DFT results

PBEsol+SOC predicts that PrRhSi [P4/nmm] (with the lattice vectors of PrCoSi) has an electronic DOS in a window of about ±0.2 eV centered on the Fermi energy of 2.324 states/eV per atom, a max. atomic spin moment ms of 1.889 μB and a max. abs. orbital moment on a single atom of 1.542 μB.
LDA (VWN) predicts that Au4AgIn [Cmmm] has an electronic DOS in a window of about ±0.2 eV centered on the Fermi energy of 0.306 states/eV per atom.
SCAN+rVV10 gives NbSi2O6 [P-31m] (+0.75% uniaxial strain along [0001]) an electronic DOS in a window of about ±0.2 eV centered on the Fermi energy of 0.632 states/eV per atom, an energy relative to the unstrained structure of 0.519 meV per atom and a uniaxial stress (tension positive) of 2.446 GPa.
WC predicts that MnP-type PdSn (-1.6% [010] uniaxial strain) has an electronic DOS in a window of about ±0.2 eV centered on the Fermi energy of 0.246 states/eV per atom.
TM predicts that BaNiPb3 [I4mm] has an electronic DOS in a window of about ±0.2 eV centered on the Fermi energy of 0.402 states/eV per atom.
HSE06+D3(BJ) gives Hf3Te2 [I4/mmm] an electronic DOS in a window of about ±0.2 eV centered on the Fermi energy of 0.302 states/eV per atom.
TPSS gives ScTiPd6 [P4/mmm] (remark: doubtful) an electronic DOS in a window of about ±0.2 eV centered on the Fermi energy of 0.534 states/eV per atom.
r²SCAN+rVV10 gives TaSn2S3Se3 [P3m1] an electronic DOS in a window of about ±0.2 eV centered on the Fermi energy of 0.258 states/eV per atom.
DFT-r2SCAN predicts that Ge7C [P-43m] has an electronic DOS in a window of about ±0.2 eV centered on the Fermi energy of 0.075 states/eV per atom, a GH of 59.27 GPa, a Young's modulus (Voigt–Reuss–Hill average) of 144.1 GPa, an elastic tensor component C11 of 144.9 GPa, an elastic tensor component C12 of 54.42 GPa and an elastic tensor component C44 of 71.00 GPa.
MS-PBEl gives Sc5Ag4Zn [P4/mmm] an electronic DOS in a window of about ±0.2 eV centered on the Fermi energy of 0.724 states/eV per atom.
SCAN gives Au8Ag [I4/mmm] an electronic DOS in a window of about ±0.2 eV centered on the Fermi energy of 0.265 states/eV per atom.
HISS gives Hf6SnBi2 [P-62m] an electronic DOS in a window of about ±0.2 eV centered on the Fermi energy of 0.274 states/eV per atom.
GAM gives Ta2SnS4Te2 [P3m1] an electronic DOS in a window of about ±0.2 eV centered on the Fermi energy of 0.643 states/eV per atom.
DFT-r2SCAN predicts that Ta5Al [Cmmm] (+1.5% [010] uniaxial strain) has an electronic DOS in a window of about ±0.2 eV centered on the Fermi energy of 0.941 states/eV per atom, an energy relative to the unstrained structure of 2.009 meV per atom and a uniaxial stress (tension positive) of 2.612 GPa.
optPBE-vdW gives CoPt2Ge4 [C2/m] an electronic DOS in a window of about ±0.2 eV centered on the Fermi energy of 0.341 states/eV per atom.
optB88-vdW predicts that Ni7Pd2 [P-31m] has an electronic DOS in a window of about ±0.2 eV centered on the Fermi energy of 1.673 states/eV per atom, a spin polarisation near the Fermi level of -79.00 % and a max. atomic spin moment ms of 0.677 μB.
r²SCAN+rVV10 gives PdGeSe4 [P2/m] ((100) in-plane biaxial strain of +2%) an electronic DOS in a window of about ±0.2 eV centered on the Fermi energy of 0.180 states/eV per atom.
MS2 gives Hf3Au5 [P4/mmm] an electronic DOS in a window of about ±0.2 eV centered on the Fermi energy of 0.521 states/eV per atom.
rVV10 gives LaIBr [P2_1/m] an electronic DOS in a window of about ±0.2 eV centered on the Fermi energy of 0.754 states/eV per atom.
r²SCAN-L predicts that Sc4SnPTe2 [P2/m] has an electronic DOS in a window of about ±0.2 eV centered on the Fermi energy of 0.406 states/eV per atom.
DFT-r2SCAN predicts that AuCd-type MoPt (+0.5% [100] uniaxial strain) has an electronic DOS in a window of about ±0.2 eV centered on the Fermi energy of 0.662 states/eV per atom, a mean Fermi speed of 4.007 10⁵ m/s, an energy relative to the unstrained structure of 0.600 meV per atom and a uniaxial stress (tension positive) of 2.489 GPa.
DFT-r2SCAN gives FeCoPt5 [R3m] (uniaxial [0001] strain of +1.5%, laterally clamped) an electronic DOS in a window of about ±0.2 eV centered on the Fermi energy of 0.814 states/eV per atom, a spin polarisation near the Fermi level of -31.00 % and a max. atomic spin moment ms of 3.225 μB.
optB88-vdW predicts that SiC [P-4m2] has an electronic DOS in a window of about ±0.2 eV centered on the Fermi energy of 0.276 states/eV per atom.
DFT-PBEsol gives CoInAl4 [Pm] an electronic DOS in a window of about ±0.2 eV centered on the Fermi energy of 0.400 states/eV per atom.